Relaxed structures from a DFT study of W on Ga's site in Ga3AlAs4 (P-43m)

They can include metastable forms and reference structures, such as a clean host or a free molecule. Learned potentials proposed many of the starting structures, and made any amorphous part.

A periodic cell (Al6As24Ga17W, charge +3), relaxed in r2SCAN:
48
Lattice="-5.6712 -5.6712 5.6712 -5.6712 5.6712 5.6712 -5.6712 0 -11.3425" pbc="T T T"
As -7.053 1.466 -7.134
Ga -8.454 -2.764 -5.723
Al -11.308 0.023 -5.693
Al -5.604 -0.008 -5.653
Ga -8.554 2.907 -5.622
As -7.061 -1.412 -4.26
As -9.92 1.41 -4.255
As -9.968 -4.197 -4.202
As -12.753 -1.442 -4.222
Ga -8.439 0.043 -2.888
W -11.342 -2.803 -2.828
Ga -2.83 -0.021 -2.836
Ga -11.335 2.844 -2.841
Ga -5.666 2.829 -2.812
As -9.929 -1.432 -1.438
As -4.241 -1.425 -1.419
As -12.756 1.423 -1.418
As -7.073 1.407 -1.398
As -9.925 4.237 -1.413
Ga -8.45 -2.895 0.047
Al -11.376 0.026 0.025
Al -5.651 -0.016 -0.007
Al -0.065 -0.009 -0.02
Ga -8.495 2.821 0.005
As -9.922 -4.242 1.437
As -12.743 -1.416 1.429
As -7.078 -1.403 1.408
As -9.896 1.396 1.409
As -4.272 1.428 1.435
As -7.094 4.245 1.416
Ga -5.668 -2.841 2.808
Ga -8.505 -0.027 2.836
Ga -2.871 -0.048 2.768
Ga -11.298 2.829 2.817
Ga -5.708 2.825 2.848
Ga -14.134 -0.044 2.909
As -7.085 -4.238 4.233
As -4.271 -1.419 4.25
As -12.732 1.436 4.236
As -9.933 -1.402 4.262
As -7.11 1.395 4.262
As -4.283 4.26 4.259
Ga -8.565 -2.898 5.618
Al -11.361 -0.013 5.675
Ga -8.517 2.82 5.663
As -9.934 1.405 7.07
As -7.085 4.235 7.084
Ga -8.567 0.046 8.563

A periodic cell (Al6As24Ga17W, charge +1, atomic moments summing to 1.7 μB), relaxed in r2SCAN with forces of up to 0.13 eV/Å left:
48
Lattice="-5.6712 -5.6712 5.6712 -5.6712 5.6712 5.6712 -5.6712 0 -11.3425" pbc="T T T"
As -7.103 1.403 -7.082
Ga -8.485 -2.805 -5.695
Al -11.323 0.022 -5.687
Al -5.637 -0.009 -5.658
Ga -8.528 2.864 -5.646
As -9.915 -4.262 -4.252
As -7.08 -1.415 -4.255
As -9.925 1.42 -4.249
Ga -8.476 0.024 -2.859
W -11.345 -2.83 -2.83
Ga -2.832 -0.011 -2.836
Ga -11.341 2.848 -2.834
As -9.911 -1.41 -1.403
As -4.249 -1.419 -1.416
As -12.758 1.424 -1.417
As -7.078 1.418 -1.417
As -9.918 4.244 -1.41
Ga -8.472 -2.868 0.025
Al -11.359 0.023 0.018
Al -5.668 -0.007 -0.006
Al -0.033 -0.007 -0.011
Ga -8.494 2.828 0.001
As -9.916 -4.254 1.427
As -12.75 -1.416 1.42
As -7.085 -1.41 1.417
As -9.912 1.416 1.417
As -4.269 1.417 1.419
As -7.087 4.252 1.416
Ga -11.331 -2.835 2.838
Ga -5.674 -2.837 2.829
Ga -8.503 -0.006 2.835
Ga -2.857 -0.027 2.802
Ga -11.325 2.837 2.832
Ga -5.681 2.839 2.838
Ga -14.153 -0.023 2.87
As -7.091 -4.252 4.242
As -9.924 -1.409 4.253
As -4.262 -1.417 4.254
As -12.738 1.418 4.253
As -7.093 1.415 4.251
As -4.261 4.26 4.259
Ga -8.537 -2.869 5.642
Al -11.342 -0.006 5.677
Ga -8.511 2.828 5.665
As -7.102 -1.412 7.076
As -9.928 1.418 7.085
As -7.091 4.242 7.082
Ga -8.532 0.025 8.53

A periodic cell (Al6As24Ga17W, charge -1), relaxed in r2SCAN with forces of up to 0.12 eV/Å left:
48
Lattice="-5.6712 -5.6712 5.6712 -5.6712 5.6712 5.6712 -5.6712 0 -11.3425" pbc="T T T"
Ga -8.504 -0.017 -8.49
As -9.924 -1.43 -7.083
As -7.077 1.417 -7.095
Ga -8.486 -2.85 -5.679
Al -5.667 -0.014 -5.676
Ga -8.513 2.825 -5.675
As -9.922 -4.26 -4.257
As -12.74 -1.437 -4.254
As -7.068 -1.429 -4.257
As -9.92 1.411 -4.255
As -12.751 4.247 -4.254
W -11.333 -2.846 -2.847
Ga -8.492 -0.009 -2.842
Ga -2.821 -0.012 -2.846
Ga -11.332 2.828 -2.841
As -9.931 -1.438 -1.436
As -4.239 -1.423 -1.417
As -12.748 1.412 -1.427
As -7.067 1.414 -1.436
As -9.915 4.248 -1.427
Ga -8.489 -2.834 -0.01
Al -11.325 0.001 -0.011
Al -5.661 -0.005 -0.006
Ga -8.496 2.825 -0.022
As -9.901 -4.271 1.403
As -12.741 -1.428 1.397
As -7.076 -1.423 1.416
As -9.914 1.417 1.413
As -4.242 1.401 1.402
As -7.075 4.24 1.403
Ga -11.323 -2.847 2.807
Ga -5.671 -2.842 2.844
Ga -14.158 -0.016 2.808
Ga -8.497 -0.009 2.824
Ga -11.332 2.827 2.84
Ga -5.651 2.824 2.819
As -7.092 -4.266 4.249
As -9.922 -1.423 4.234
As -7.076 1.411 4.237
As -12.744 1.402 4.254
Ga -8.503 -2.829 5.658
Al -11.332 -0.004 5.663
Al -5.667 -0.001 5.668
Ga -8.489 2.826 5.669
Al -5.662 5.659 5.662
As -9.925 1.422 7.085
Ga -8.498 -0.002 8.488
As -9.922 -1.421 9.915

A periodic cell (Al6As24Ga17W, charge -1, atomic moments summing to 1.5 μB), relaxed in r2SCAN with forces of up to 0.11 eV/Å left:
48
Lattice="-5.6712 -5.6712 5.6712 -5.6712 5.6712 5.6712 -5.6712 0 -11.3425" pbc="T T T"
As -7.087 -1.4 -9.917
As -9.938 -1.435 -7.073
As -7.165 1.4 -7.014
Ga -8.46 -2.848 -5.706
Al -11.334 -0.006 -5.656
Al -5.667 -0.002 -5.657
Ga -8.556 2.841 -5.634
As -9.883 -4.231 -4.295
As -7.089 -1.417 -4.256
As -12.701 -1.455 -4.228
As -9.938 1.407 -4.223
W -11.362 -2.947 -2.807
Ga -5.671 -2.831 -2.843
Ga -8.501 -0.009 -2.809
Ga -2.833 0.004 -2.837
Ga -11.339 2.837 -2.836
As -9.958 -1.451 -1.453
As -12.736 1.405 -1.451
As -15.595 -1.406 -1.415
As -4.255 -1.412 -1.416
As -7.072 1.44 -1.425
As -9.922 4.273 -1.425
Ga -8.498 -2.821 -0.019
Al -11.34 -0.01 -0.021
Al -5.672 0.015 0
Ga -8.502 2.851 -0.013
As -9.906 -4.25 1.409
As -12.745 -1.425 1.406
As -7.091 -1.407 1.414
As -9.922 1.424 1.405
As -4.26 1.419 1.42
As -7.081 4.261 1.414
Ga -11.319 -2.829 2.827
Ga -5.688 -2.835 2.842
Ga -14.159 0.002 2.806
Ga -8.502 0.016 2.831
Ga -5.667 2.844 2.842
Ga -2.866 -0.014 2.859
As -7.104 -4.251 4.26
As -9.913 -1.404 4.254
As -12.745 1.414 4.252
As -7.084 1.424 4.26
Al -5.671 -5.661 5.668
Ga -8.504 -2.815 5.686
Al -11.334 0.013 5.67
Ga -8.504 2.849 5.678
As -9.93 1.435 7.092
Ga -8.494 -0.015 8.471

A periodic cell (Al6As24Ga17W, charge -3), relaxed in r2SCAN with forces of up to 0.17 eV/Å left:
48
Lattice="-5.6712 -5.6712 5.6712 -5.6712 5.6712 5.6712 -5.6712 0 -11.3425" pbc="T T T"
As -7.269 1.284 -6.939
Al -11.312 -5.628 -5.66
Ga -8.501 -2.886 -5.651
Ga -8.533 2.906 -5.659
Al -11.33 -0.001 -5.649
Al -5.653 -0.014 -5.647
As -12.742 4.263 -4.257
As -9.977 -4.184 -4.194
As -12.599 -1.496 -4.189
As -7.086 -1.417 -4.249
As -9.924 1.441 -4.239
Ga -5.691 -2.838 -2.836
Ga -8.537 -0.024 -2.799
Ga -2.831 0.01 -2.845
Ga -11.345 2.818 -2.817
W -11.495 -3.03 -2.681
As -10.006 -1.522 -1.508
As -4.255 -1.412 -1.417
As -12.753 1.398 -1.437
As -7.07 1.451 -1.439
As -9.917 4.273 -1.43
Ga -8.503 -2.78 -0.05
Al -11.297 -0.022 -0.062
Al -5.659 0.041 -0.013
Ga -8.499 2.858 -0.021
As -9.897 -4.242 1.396
As -12.717 -1.407 1.402
As -7.07 -1.388 1.405
As -9.928 1.433 1.399
As -4.24 1.429 1.407
As -7.067 4.266 1.404
Ga -11.308 -2.83 2.823
Ga -5.688 -2.836 2.845
Ga -14.17 0.024 2.771
Ga -8.49 0.04 2.808
Ga -2.883 -0.05 2.814
Ga -5.651 2.841 2.832
As -9.894 -1.391 4.24
As -7.07 1.423 4.247
As -7.113 -4.248 4.259
As -4.272 -1.449 4.27
As -12.752 1.405 4.266
Ga -8.455 -2.762 5.705
Al -11.319 0.022 5.66
Ga -8.493 2.852 5.665
As -9.922 1.444 7.086
Ga -8.45 -0.033 8.426
As -9.932 -1.376 9.91

A periodic cell (Al6As24Ga17W, charge -2, atomic moments summing to 2.1 μB), relaxed in r2SCAN with forces of up to 0.10 eV/Å left:
48
Lattice="-5.6712 -5.6712 5.6712 -5.6712 5.6712 5.6712 -5.6712 0 -11.3425" pbc="T T T"
As -7.077 -1.4 -9.913
Ga -8.504 0.014 -8.464
As -9.905 -1.441 -7.075
As -9.923 4.24 -7.082
As -7.098 1.429 -7.045
Al -11.33 -5.66 -5.675
Ga -8.45 -2.883 -5.707
Al -11.335 -0.036 -5.666
Al -5.665 0.004 -5.674
Ga -8.535 2.798 -5.653
As -9.91 -4.217 -4.299
As -7.07 -1.436 -4.271
As -9.932 1.373 -4.233
W -11.342 -2.862 -2.832
Ga -8.493 -0.047 -2.806
Ga -2.825 -0.019 -2.848
Ga -11.33 2.81 -2.848
As -12.726 1.37 -1.466
As -9.903 -1.48 -1.395
As -4.253 -1.42 -1.415
As -7.065 1.433 -1.434
As -9.921 4.27 -1.443
Ga -8.461 -2.834 0.015
Al -11.325 -0.037 -0.027
Al -5.667 0.01 0.001
Ga -8.502 2.851 -0.03
As -9.896 -4.269 1.41
As -12.759 -1.434 1.392
As -7.061 -1.402 1.444
As -9.916 1.421 1.394
As -4.241 1.409 1.404
As -7.065 4.249 1.399
Ga -11.331 -2.832 2.797
Ga -14.171 0.02 2.777
Ga -8.495 0.023 2.827
Ga -11.337 2.827 2.826
Ga -5.649 2.828 2.827
Ga -5.668 -2.83 2.859
As -7.098 -4.27 4.243
As -9.936 -1.401 4.21
As -12.745 1.407 4.248
As -7.072 1.425 4.259
Ga -8.527 -2.828 5.634
Al -11.326 0.01 5.655
Ga -8.493 2.848 5.684
As -7.077 -1.484 7.043
As -9.93 1.433 7.092
Ga -8.496 -0.052 8.45

A periodic cell (Al6As24Ga17W, charge -2, atomic moments summing to 3.5 μB), relaxed in r2SCAN:
48
Lattice="-5.6712 -5.6712 5.6712 -5.6712 5.6712 5.6712 -5.6712 0 -11.3425" pbc="T T T"
Ga -8.516 -0.034 -8.466
As -9.934 -1.46 -7.054
As -7.11 1.37 -7.072
Ga -8.483 -2.893 -5.667
Al -5.684 -0.014 -5.681
Ga -8.51 2.779 -5.693
As -9.885 -4.302 -4.287
As -7.083 -1.439 -4.249
As -9.923 1.387 -4.245
As -12.75 4.254 -4.25
W -11.332 -2.846 -2.844
Ga -5.68 -2.84 -2.821
Ga -8.485 -0.012 -2.814
Ga -2.822 -0.012 -2.848
Ga -11.329 2.807 -2.847
As -9.876 -1.403 -1.394
As -4.251 -1.413 -1.416
As -12.734 1.391 -1.444
As -7.052 1.445 -1.425
As -9.916 4.257 -1.438
Ga -8.485 -2.815 -0.002
Al -16.984 -0.016 -0.006
Al -11.31 -0.015 -0.022
Al -5.661 0.013 0.004
Ga -8.504 2.846 -0.017
As -9.901 -4.274 1.395
As -12.729 -1.461 1.37
As -7.065 -1.401 1.44
As -9.926 1.439 1.42
As -4.224 1.4 1.407
As -7.066 4.254 1.398
Ga -11.315 -2.84 2.797
Ga -14.147 -0.03 2.778
Ga -8.495 0.03 2.826
Ga -5.644 2.825 2.807
Ga -5.68 -2.834 2.859
As -9.929 -1.402 4.214
As -12.766 1.401 4.249
As -7.069 1.436 4.239
As -4.241 4.233 4.231
As -7.091 -4.272 4.258
Ga -8.507 -2.814 5.654
Al -11.331 0.012 5.652
Al -5.682 -0.016 5.68
Ga -8.492 2.844 5.671
As -7.116 -1.404 7.05
As -9.944 1.445 7.083
Ga -8.505 -0.008 8.47

A periodic cell (Al6As24Ga17W, atomic moments summing to 0.9 μB), relaxed in r2SCAN with forces of up to 0.12 eV/Å left:
48
Lattice="-5.6712 -5.6712 5.6712 -5.6712 5.6712 5.6712 -5.6712 0 -11.3425" pbc="T T T"
Ga -8.51 -0.023 -8.501
As -7.085 1.408 -7.083
Ga -8.486 -2.833 -5.686
Al -11.325 0.007 -5.679
Al -5.643 -0.012 -5.667
Ga -8.516 2.842 -5.658
As -9.921 -4.262 -4.257
As -12.757 -1.418 -4.254
As -7.075 -1.42 -4.261
As -9.921 1.414 -4.251
W -11.337 -2.836 -2.836
Ga -8.477 0.01 -2.844
Ga -2.824 -0.012 -2.841
Ga -11.332 2.841 -2.839
As -15.592 -1.415 -1.417
As -9.916 -1.419 -1.421
As -4.245 -1.424 -1.421
As -12.75 1.419 -1.427
As -7.065 1.419 -1.424
As -9.909 4.25 -1.422
Ga -8.477 -2.851 -0.001
Al -11.348 0.009 0.001
Al -5.661 -0.006 -0.005
Ga -8.49 2.829 -0.011
As -9.902 -4.262 1.413
As -12.739 -1.428 1.411
As -7.084 -1.416 1.412
As -9.907 1.412 1.409
As -4.25 1.404 1.416
As -7.076 4.244 1.415
Ga -11.319 -2.844 2.825
Ga -5.681 -2.839 2.837
Ga -14.152 -0.016 2.826
Ga -8.498 -0.007 2.831
Ga -11.326 2.83 2.825
Ga -5.658 2.83 2.833
As -9.918 -1.416 4.247
As -12.737 1.409 4.247
As -7.083 1.413 4.248
As -7.094 -4.259 4.251
As -4.26 -1.429 4.257
Ga -8.519 -2.846 5.659
Al -11.337 -0.005 5.67
Ga -8.501 2.828 5.668
Al -5.686 5.66 5.661
As -9.934 1.427 7.084
As -7.086 4.246 7.085
Ga -8.521 0.018 8.503

A periodic cell (Al6As24Ga17W, atomic moments summing to 2.4 μB), relaxed in r2SCAN with forces of up to 0.11 eV/Å left:
48
Lattice="-5.6712 -5.6712 5.6712 -5.6712 5.6712 5.6712 -5.6712 0 -11.3425" pbc="T T T"
As -7.09 -1.4 -9.917
As -7.19 1.412 -7.006
Ga -8.438 -2.828 -5.73
Al -11.334 -0.006 -5.663
Al -5.662 0.007 -5.662
Ga -8.576 2.85 -5.611
As -9.844 -4.232 -4.316
As -7.074 -1.42 -4.262
As -12.746 -1.435 -4.239
As -9.946 1.401 -4.218
W -11.355 -2.942 -2.817
Ga -8.478 -0.002 -2.839
Ga -2.834 -0.001 -2.836
Ga -11.34 2.845 -2.836
As -12.731 1.402 -1.453
As -9.921 -1.433 -1.441
As -4.251 -1.414 -1.415
As -7.078 1.432 -1.424
As -9.92 4.272 -1.424
Ga -8.483 -2.841 -0.001
Al -11.34 -0.009 -0.013
Al -5.673 0.006 -0.006
Ga -8.503 2.846 -0.008
As -9.91 -4.248 1.414
As -12.75 -1.424 1.409
As -7.088 -1.405 1.416
As -9.918 1.418 1.405
As -4.269 1.419 1.419
As -7.086 4.258 1.415
Ga -11.326 -2.83 2.831
Ga -5.682 -2.835 2.838
Ga -14.147 -0.003 2.831
Ga -8.502 0.012 2.834
Ga -2.872 -0.012 2.838
Ga -11.329 2.836 2.829
Ga -5.678 2.842 2.842
As -7.101 -4.248 4.255
As -9.919 -1.403 4.252
As -4.263 -1.433 4.264
As -12.738 1.416 4.252
As -7.086 1.419 4.262
As -4.265 4.261 4.264
Al -5.68 -5.656 5.67
Ga -8.524 -2.837 5.669
Al -11.335 0.005 5.677
Ga -8.502 2.845 5.675
As -9.925 1.429 7.091
Ga -8.522 -0.004 8.505

A periodic cell (Al6As24Ga17W, charge +2, atomic moments summing to 0.9 μB), relaxed in r2SCAN with forces of up to 0.17 eV/Å left:
48
Lattice="-5.6712 -5.6712 5.6712 -5.6712 5.6712 5.6712 -5.6712 0 -11.3425" pbc="T T T"
As -7.07 1.397 -7.129
Ga -8.466 -2.779 -5.715
Al -11.313 0.016 -5.697
Al -5.608 -0.016 -5.658
Ga -8.532 2.886 -5.634
As -7.059 -1.421 -4.262
As -9.917 1.409 -4.26
As -9.935 -4.268 -4.214
As -12.76 -1.408 -4.219
Ga -8.436 0.04 -2.887
W -11.336 -2.824 -2.831
Ga -2.821 -0.019 -2.841
Ga -11.334 2.848 -2.84
As -9.908 -1.402 -1.454
As -4.243 -1.421 -1.427
As -12.755 1.417 -1.414
As -7.065 1.418 -1.421
As -9.907 4.233 -1.412
Ga -8.461 -2.893 0.029
Al -11.357 0.019 0.022
Al -5.659 -0.011 -0.017
Al -0.051 -0.012 -0.021
Ga -8.478 2.821 0.004
As -9.91 -4.256 1.432
As -12.734 -1.422 1.423
As -7.084 -1.41 1.4
As -9.894 1.405 1.41
As -4.269 1.413 1.425
As -7.079 4.246 1.415
Ga -11.318 -2.839 2.845
Ga -5.677 -2.841 2.811
Ga -8.495 -0.018 2.83
Ga -2.86 -0.047 2.781
Ga -11.306 2.823 2.824
Ga -5.687 2.83 2.843
Ga -14.134 -0.041 2.885
As -7.087 -4.248 4.234
As -4.269 -1.427 4.242
As -12.728 1.415 4.245
As -9.914 -1.408 4.258
As -7.093 1.403 4.251
As -4.265 4.258 4.26
Ga -8.545 -2.892 5.633
Ga -8.515 2.82 5.649
Al -11.337 -0.011 5.679
As -9.927 1.42 7.077
As -7.09 4.23 7.073
Ga -8.557 0.042 8.546

A periodic cell (Al12As48Ga35W, charge +2, atomic moments summing to 1 μB), relaxed in r2SCAN:
96
Lattice="5.6712 11.3425 5.6712 5.6712 5.6712 -11.3425 -5.6712 11.3425 -5.6712" pbc="T T T"
Ga 0.002 14.172 -14.172
Ga 2.866 16.994 -14.139
As 1.418 15.586 -12.755
As 4.255 24.1 -12.75
As 4.254 12.737 -12.743
Ga 2.842 14.173 -11.335
Al 0.028 17 -11.322
Al 5.673 17.012 -11.333
Ga 2.864 19.825 -11.307
As 4.249 9.89 -9.901
As 1.416 12.749 -9.93
As 7.08 12.773 -9.929
As -1.423 15.603 -9.925
As 4.249 15.594 -9.924
As 1.413 18.434 -9.911
As 7.084 18.432 -9.927
As 4.255 21.282 -9.921
As 7.086 24.104 -9.923
W 5.67 8.49 -8.501
Ga 2.808 11.371 -8.462
Ga 0.006 14.191 -8.507
Ga 5.671 14.191 -8.503
Ga 2.843 17.018 -8.503
Ga 8.497 17.01 -8.514
Ga 5.67 19.849 -8.506
Ga 2.834 22.691 -8.497
As 4.24 7.099 -7.08
As 1.394 9.922 -7.088
As 7.089 9.907 -7.106
As -1.418 12.758 -7.097
As 4.258 12.771 -7.085
As 1.415 15.604 -7.087
As 7.09 15.596 -7.089
As 4.254 18.43 -7.086
As 1.417 21.269 -7.091
As 7.082 21.277 -7.09
As 4.256 24.103 -7.083
Ga 2.834 2.837 -5.67
Ga -2.836 8.508 -5.666
Al -0.001 11.355 -5.666
Al 5.638 11.35 -5.656
Ga -2.803 14.217 -5.702
Ga 2.834 14.187 -5.673
Ga 8.502 14.177 -5.672
Al 0.006 17.029 -5.674
Al 5.665 17.004 -5.681
Al 11.312 17.001 -5.682
Ga 8.474 19.814 -5.705
Ga 2.832 19.852 -5.676
Al 5.662 22.68 -5.666
Ga 2.797 8.543 -5.637
As 1.401 7.082 -4.253
As -1.415 9.923 -4.252
As 7.09 12.749 -4.266
As 1.417 12.766 -4.257
As -1.404 15.602 -4.253
As 4.247 15.599 -4.251
As 9.927 15.588 -4.251
As 7.067 18.429 -4.259
As 4.242 21.264 -4.251
As 4.246 9.931 -4.24
As -4.239 12.774 -4.249
As 1.416 18.437 -4.247
Ga 8.479 16.99 -2.87
Ga 2.836 5.687 -2.829
Ga 0.002 8.51 -2.818
Ga 5.665 8.513 -2.825
Ga 2.832 11.361 -2.826
Ga 0.015 14.186 -2.836
Ga 5.663 14.174 -2.845
Ga 2.837 17.02 -2.835
Ga 5.656 19.845 -2.839
Ga -0.005 19.857 -2.836
Ga 2.828 22.691 -2.843
As 1.416 4.253 -1.433
As 4.254 7.096 -1.412
As 1.419 9.932 -1.416
As -1.401 12.768 -1.412
As 4.261 12.763 -1.409
As 1.421 15.598 -1.415
As 7.085 15.595 -1.418
As 4.248 18.431 -1.409
As 1.418 21.275 -1.409
Al 0.031 5.674 -0.004
Ga 2.835 8.516 0.002
Al 5.672 11.341 0.003
Ga 2.835 14.181 0.002
Al 0.009 17.014 0
Al 5.659 17.009 -0.002
As 4.254 9.929 1.416
As 7.087 12.764 1.41
As 4.25 15.593 1.418
Ga 2.861 5.704 2.799
Ga 5.668 14.176 2.829
Ga 2.834 17.015 2.833
As 4.253 12.754 4.239

A periodic cell (Al12As48Ga35W, charge +1, atomic moments summing to 1.7 μB), relaxed in r2SCAN:
96
Lattice="5.6712 11.3425 5.6712 5.6712 5.6712 -11.3425 -5.6712 11.3425 -5.6712" pbc="T T T"
Ga 2.858 16.986 -14.144
As 4.251 12.753 -12.76
As 1.414 15.577 -12.754
As 4.257 24.102 -12.753
Ga 2.846 14.173 -11.332
Al 0.022 16.998 -11.33
Al 5.677 17.011 -11.335
Ga 2.862 19.818 -11.313
As 4.24 9.922 -9.925
As 1.411 12.758 -9.929
As -1.418 15.593 -9.933
As 4.257 15.6 -9.923
As 1.414 18.426 -9.914
As 4.259 21.272 -9.918
As 7.086 24.095 -9.924
W 5.669 8.509 -8.507
Ga 2.809 11.366 -8.472
Ga 0 14.182 -8.502
Ga 5.673 14.185 -8.504
Ga 2.839 17.009 -8.499
Ga 5.671 19.834 -8.505
Ga 0.001 19.851 -8.499
Ga 2.831 22.678 -8.501
Ga 5.67 25.505 -8.506
As 4.242 7.087 -7.092
As 1.399 9.92 -7.088
As 7.097 9.921 -7.088
As -1.419 12.75 -7.09
As 4.255 12.769 -7.084
As 1.415 15.598 -7.084
As 7.087 15.599 -7.085
As 4.251 18.429 -7.083
As 1.414 21.269 -7.082
As 7.082 21.271 -7.091
As 4.252 24.094 -7.088
Al -0.004 11.343 -5.662
Al 5.649 11.353 -5.657
Ga -2.812 14.206 -5.694
Ga 2.829 14.18 -5.665
Ga 8.495 14.169 -5.676
Al 0.004 17.018 -5.672
Al 5.663 17.008 -5.675
Al 11.317 16.995 -5.685
Ga 2.83 19.846 -5.671
Ga 8.478 19.814 -5.698
Al 5.665 22.679 -5.669
Ga 2.834 25.512 -5.675
Ga 2.81 8.534 -5.644
As 1.412 7.077 -4.252
As -1.418 9.917 -4.253
As -4.248 12.756 -4.252
As 1.415 12.756 -4.253
As 7.088 12.752 -4.253
As -1.404 15.595 -4.252
As 4.251 15.598 -4.257
As 9.924 15.579 -4.257
As 1.416 18.429 -4.252
As 7.072 18.427 -4.252
As 4.246 21.269 -4.258
As 4.254 9.928 -4.244
Ga -2.811 17.037 -2.862
Ga 8.479 16.982 -2.865
Ga 2.846 5.673 -2.835
Ga 0.007 8.507 -2.825
Ga 2.832 11.348 -2.827
Ga 0.015 14.18 -2.83
Ga 5.66 14.173 -2.843
Ga 2.834 17.011 -2.836
Ga -0.002 19.847 -2.84
Ga 5.651 19.846 -2.839
Ga 2.827 22.681 -2.838
As 1.414 4.254 -1.428
As 4.257 7.089 -1.414
As 1.418 9.927 -1.41
As -1.404 12.759 -1.416
As 4.254 12.759 -1.414
As 1.42 15.6 -1.411
As 7.08 15.587 -1.415
As 4.247 18.427 -1.415
As 1.414 21.265 -1.413
Al 0.022 5.683 -0.013
Ga 2.843 8.511 0
Al 5.669 11.342 -0.001
Ga 2.836 14.177 0
Al 0.001 17.008 0
Al 5.665 17.012 -0.005
Ga 2.83 19.841 0.003
As 1.415 7.097 1.416
As 4.258 9.926 1.415
As 1.42 12.758 1.417
As 7.086 12.757 1.414
As 4.255 15.596 1.412
Ga 2.831 11.333 2.828
Ga 5.669 14.175 2.825
Ga 2.836 17.006 2.831
As 4.254 12.753 4.242

A periodic cell (Al12As48Ga35W, charge -1), relaxed in r2SCAN:
96
Lattice="5.6712 11.3425 5.6712 5.6712 5.6712 -11.3425 -5.6712 11.3425 -5.6712" pbc="T T T"
As 1.391 18.44 -15.583
Ga 2.832 11.342 -14.176
Ga 0 14.186 -14.176
Ga 2.84 22.683 -14.164
As 1.416 15.597 -12.753
As 4.251 18.43 -12.757
Ga 2.836 8.522 -11.333
Al 5.666 11.344 -11.344
Ga 2.83 14.177 -11.343
Al -0.005 17.013 -11.339
Al 5.663 17.015 -11.347
Ga 2.833 19.866 -11.347
As 4.279 9.914 -9.908
As 1.405 12.767 -9.93
As -1.419 15.598 -9.924
As 4.254 15.596 -9.926
As 1.42 18.431 -9.927
As 7.084 18.425 -9.925
As 4.26 21.271 -9.921
As 7.087 24.104 -9.924
Ga 2.833 5.672 -8.488
Ga 0.006 8.505 -8.509
W 5.668 8.505 -8.505
Ga -2.829 11.343 -8.506
Ga 2.828 11.34 -8.523
Ga -0.003 14.181 -8.511
Ga 5.669 14.171 -8.506
Ga 2.831 17.013 -8.51
Ga 5.671 19.851 -8.506
Ga 2.834 22.687 -8.508
As 4.274 7.102 -7.097
As 1.413 9.927 -7.087
As 7.06 9.916 -7.105
As -1.405 12.756 -7.095
As 4.248 12.755 -7.088
As 1.414 15.598 -7.086
As 7.086 15.595 -7.086
As 4.254 18.427 -7.09
As 9.918 18.428 -7.085
As 1.41 21.267 -7.091
As 7.08 21.268 -7.09
As 4.251 24.104 -7.088
Ga 2.831 2.837 -5.669
Al -0.005 5.669 -5.666
Ga -2.831 8.509 -5.668
Ga 2.826 8.491 -5.672
Al 0.002 11.335 -5.676
Al 5.672 11.345 -5.667
Ga -2.834 14.155 -5.667
Ga 2.833 14.17 -5.675
Ga 8.511 14.178 -5.666
Al -0.007 17.007 -5.669
Al 5.674 17.015 -5.668
Ga 2.834 19.849 -5.676
Al 5.668 22.687 -5.673
As -1.408 9.922 -4.254
As 4.249 9.928 -4.257
As 1.412 12.755 -4.254
As -1.418 15.597 -4.256
As 4.25 15.597 -4.259
As 9.921 15.597 -4.254
As 1.417 18.427 -4.26
As 7.086 18.426 -4.256
As 4.255 21.266 -4.258
As 1.404 7.083 -4.244
As 7.081 12.765 -4.249
Ga -0.001 2.834 -2.824
Ga 2.826 5.665 -2.833
Ga -0.003 8.504 -2.832
Ga 5.665 8.503 -2.844
Ga -2.839 11.341 -2.848
Ga 2.832 11.335 -2.837
Ga -0.008 14.176 -2.836
Ga 5.661 14.177 -2.831
Ga 2.837 17.012 -2.834
Ga 0.01 19.854 -2.838
As 1.418 4.253 -1.41
As -1.419 7.09 -1.417
As 4.251 7.084 -1.417
As 1.414 9.925 -1.411
As 4.245 12.755 -1.413
As 1.413 15.597 -1.416
As 7.074 15.591 -1.412
As -1.405 18.441 -1.418
As 4.255 18.431 -1.417
As 1.421 21.269 -1.419
Ga 2.832 8.5 0.004
Al 5.67 11.343 0.001
Ga 2.832 14.178 0.005
Al 0 17.018 0.001
Al 0.001 22.68 -0.002
As 1.417 7.085 1.417
As 4.254 9.925 1.413
As 7.086 12.759 1.42
As 4.253 15.595 1.421
Ga 2.837 11.341 2.839
